Simulation summary

HSE run on Gd3CuO6 (P-1), temperature: 300 (remark: without scattering by spins) finished: phonon thermal conductivity in the direction of highest conductivity at room temperature from HSE06 Boltzmann transport calculations = 3.92 W/mK, Tr(κ_L)/3 of the isotope-pure crystal at room temperature from the phonon Boltzmann equation with HSE06 = 3.51 W/mK, κ_lat (a axis, 300 K, HSE06 BTE) = 3.73 W/mK, lattice thermal conductivity κ_b at room temperature from HSE06 BTE calculations = 3.77 W/mK, κ_L along c at room temperature (HSE06, phonon BTE) = 2.96 W/mK
HSE run on cubic spinel In2O4Zn finished: phonon thermal conductivity in the direction of highest conductivity at room temperature from HSE06 Boltzmann transport calculations = 17.13 W/mK
HSE run on rhombohedral Ca2O8SrV2 (R-3, no. 148), temperature: 300 finished: phonon thermal conductivity in the direction of highest conductivity at room temperature from HSE06 Boltzmann transport calculations = 1.93 W/mK, Tr(κ_L)/3 of the isotope-pure crystal at room temperature from the phonon Boltzmann equation with HSE06 = 1.65 W/mK, four-phonon scattering fraction for heat-carrying phonons at room temperature (BTE, HSE06) = 22.4 %, κ-weighted median phonon MFP (HSE06, BTE, 300 K) = 2.3 nm, κ_lat (a axis, 300 K, HSE06 BTE) = 1.51 W/mK, lattice thermal conductivity κ_b at room temperature from HSE06 BTE calculations = 1.51 W/mK
HSE run on In2AlN3 (Cmc21) finished: phonon thermal conductivity in the direction of highest conductivity at room temperature from HSE06 Boltzmann transport calculations = 56.32 W/mK